BIT (Bi4Ti3O12) (I-43d, #220) by PBEsol → formation energy -2.13 eV per atom